First-principles data

crystal, space group, case, method, result
Zr5Sb3P, P63/mcm, "neutral antimony-on-zirconium antisite defect (17-fold site), 36 atoms per supercell", LDA, density of states within about 0.4 eV of the Fermi energy 0.569 states/eV per atom
MoWTa2S8, Imm2, "oxygen atom occupying a sulfur lattice site (site 3 of 4), on 1 of 16 sublattice sites", LDA, density of states within about 0.4 eV of the Fermi energy 0.316 states/eV per atom
A15 Mo3Si, Pm-3n, "Bi substituting for Mo, 1 in 24", r2SCAN+SOC, density of states within about 0.4 eV of the Fermi energy 0.503 states/eV per atom
CrMoWC3, P-6, "titanium atom occupying a chromium lattice site, on 1 of 6 sublattice sites", optB86b-vdW, density of states within about 0.4 eV of the Fermi energy 0.349 states/eV per atom
Ga4PtPd3La3, Imm2, -, PBEsol, "density of states within about 0.4 eV of the Fermi energy 0.744 states/eV per atom; isotropic shear modulus μ (Hill approximation) 22.02 GPa; E_VRH 61.23 GPa; Γ-point frequency of the computational cell's topmost phonon branch 219.9 cm-1; E_mix (ref. La3Pd4Ga4 and La3Pt4Ga4, both Immm) 7.798 meV per atom; Voigt-Reuss-Hill Poisson ratio ν_VRH 0.390"
GaIn4AsSb4, R3m, "neutral vacancy on the antimony sublattice (site 2 of 4), 30 atoms per supercell", r2SCAN, density of states within about 0.4 eV of the Fermi energy 0.118 states/eV per atom
AlIn2N2As, P3m1, "neutral hydrogen interstitial, 24 atoms per supercell", OFR2, density of states within about 0.4 eV of the Fermi energy 0.096 states/eV per atom
Co12Nb2TaTi, R3m, -, SG4, density of states within about 0.4 eV of the Fermi energy 1.188 states/eV per atom
AgScY2, P4/mmm, "cadmium atom occupying a scandium lattice site, on 1 of 8 sublattice sites", r2SCAN+SOC, density of states within about 0.4 eV of the Fermi energy 1.305 states/eV per atom
YB6, Pm-3m, "dysprosium atom occupying an yttrium lattice site, on 1 of 8 sublattice sites", HSE06, density of states within about 0.4 eV of the Fermi energy 0.128 states/eV per atom; spin polarization near the Fermi level -17.43 %; total spin magnetic moment of the cell 4.213 μ_B; maximum spin magnetic moment on a single atom 4.220 μ_B
Sc8As3Te4S, R-3m, "neutral arsenic-on-scandium antisite defect (next to 2 As, 1 S and 3 Te), 32 atoms per supercell", PBEsol, density of states within about 0.4 eV of the Fermi energy 0.441 states/eV per atom
Al2Ag3Sc, P63/mmc, "hafnium atom occupying a scandium lattice site, on 1 of 6 sublattice sites", PBEsol, density of states within about 0.4 eV of the Fermi energy 0.429 states/eV per atom